DFT results

Compound  Theory  Remark  Result
CoTe bilayer  r2SCAN+rVV10  -  kn 42.9 GPa/nm; interlayer sliding stiffness 29.1 GPa/nm; spacing between the closest atomic planes of the two layers 3.10 Å
P63/mmc TaS2(0001) on P63mc CdS(10-10)  r2SCAN+rVV10 with HSE06 band edges  this method failed a lab check: a barrier's change between two metals on one substrate  n-SBH 1.56 eV; p-SBH 0.628 eV
orthorhombic CaAg(010) with a cubic TmMg(110) overlayer, fit 2  r2SCAN+rVV10  -  work of separation W_sep 1.51 J/m^2; closest atomic contact across the interface 2.84 Å; Φ(film) − Φ(substrate) 1.11 eV
rhombohedral GeTe(11-20) with a hexagonal Cr2AlC(0001) overlayer, fit 2  r2SCAN+rVV10  this method failed a lab check: work of separation  work of separation W_sep 2.82 J/m^2